DFT results

| formula | symmetry | case | functional | remark | result |
|---|---|---|---|---|---|
| interstitial Cl in amorphous In-Ga-Zn oxide (In:Ga:Zn = 3:2:1) | - | at a site where it rests at charge -1 as a chloride ion, with Cl bonded to Ga at 2.44 Å, In at 2.55 Å, In at 2.69 Å, Fermi level at the conduction band minimum, against ½Cl2 | DD-PBE0 | a learned potential made the glass; not checked against measurements; one site in one model | formation energy (charge -1) -0.60 eV |
| monoclinic IGZO (InGaZnO4) | P2/m, monoclinic | Cr substituting for Ga, Ga and Zn ordered in rows, charge 0, spin 3/2, about Cs symmetry, nucleus: In with 6 O at 2.16 to 2.25 Å, 3.67 Å from the atom with the most spin | r2SCAN on HSE06 geometries | - | quadrupole coupling eQVzz/h of ¹¹⁵In 198 MHz; net spin on the atom (in its Voronoi cell) 0.003 electrons |
| hydroxylated bixbyite In2O3(111) with 3.4 bridging OH/nm² | - | reaction O-H* + Ti(OiPr)4 → O-Ti(OiPr)3* + iPrOH (first ligand exchange), cell cross-section 1.78 nm² parallel to the surface | r2SCAN+rVV10 | this method missed its lab check on barriers | activation barrier (from the adsorbed state) 0.42 eV; transition-state energy (relative to the separated reactants) -1.95 eV; reverse barrier (from the adsorbed products) 0.98 eV; overall barrier (largest rise from any state to a later one, desorption included) 1.50 eV |
| dipolar dissociation (DD) channel e⁻ + SnCl(NH2)2 → [NH2]⁻ + [SnCl(NH2)]⁺ + e⁻ (gas phase) | - | - | PBE0-D3(BJ)//ωB97X-D3(BJ) | not checked against measurements | thermochemical threshold energy at 0 K 9.62 eV |
| 3R-stacked bilayer WSe2 (AbA BcB) | - | under -1% biaxial strain, stacking listed bottom to top, anions in uppercase | rev-vdW-DF2 with spin-orbit coupling | not checked against measurements | valence band maximum relative to the vacuum above (at K) -5.052 eV; share of the valence band maximum on layer 1 from the bottom 1 %; share of the valence band maximum on layer 2 from the bottom 99 %; conduction band minimum relative to the vacuum above (at 0.55 of the way from Γ to K) -4.023 eV; share of the conduction band minimum on layer 1 from the bottom 59 %; share of the conduction band minimum on layer 2 from the bottom 41 % |
| gas-phase ion-pair formation e⁻ + MoMeCl4 → MoCl4⁻ + CH3⁺ + e⁻ | - | - | PBE0-D3(BJ)//ωB97X-D3(BJ) | not checked against measurements | thermochemical threshold energy at 0 K 8.26 eV |
| gaseous ClO2 | - | name: chlorine dioxide | ωB97X-D3(BJ) | - | zero-point energy 0.170 eV |
| pre-reaction complex of the gas-phase protolysis SiH3N(CH3)2 + HCl → SiH2ClN(CH3)2 + H2 | - | calculated as a singlet | ωB97X-D3(BJ) | - | Si-H distance (bond that the reaction breaks) 1.48 Å; Si-H Mayer bond order (bond that the reaction breaks) 0.96; H-Cl distance (bond that the reaction breaks) 1.35 Å; H-Cl Mayer bond order (bond that the reaction breaks) 0.85; Si-Cl distance (bond that the reaction forms) 3.90 Å; Si-Cl Mayer bond order (bond that the reaction forms) 0.02 |
| gas-phase abstraction from Al(CH3)2Cl by atomic hydrogen to form Al(CH2)(CH3)Cl and H2 | - | - | ωB97M-V//ωB97X-D3(BJ) | this method missed its lab check on activation energies | activation enthalpy at 298 K (from separated reactants, doublet path) 32.1 kJ/mol |
| amorphous In3GaZn2O8 with an amorphous Al2O3 overlayer | - | Ga atom (bonded to 3 O at 1.83 to 1.86 Å and 1 In at 2.71 Å; 1.8 Å from the defect's centre; 1.1 Å into the amorphous In3GaZn2O8 from the interface) at an O vacancy (charge 0; 0.1 Å into the amorphous In3GaZn2O8 from the interface) in a stack | r2SCAN ΔSCF on HSE06 geometries | atoms' shifts narrowly missed their lab check; one small model of the interface; not converged with the cell's size | core-level Ga 2p binding-energy shift (relative to the same atom without the defect) -0.13 eV |
| ZnO(10-10) (wurtzite, P6_3mc, bare surface) | - | etch step *OH + *OH → *O + H2O(g) (H2O forming from OH and a neighbouring OH; once the site has reacted with 2 HCl), simulation cell with a 1.34 nm² cross-section parallel to the surface | RPBE//r2SCAN+rVV10 | not checked against measurements; a better way to the gas may need less | desorption energy of the gaseous product 0.87 eV |
| Σ41 (443)[1-10] symmetric tilt grain boundary in fcc Ir | - | - | RPBE | not checked against measurements; a lower structure may exist; the cut leaves faces that lie above the crystal's plain ones | work of separation 3.94 J/m² |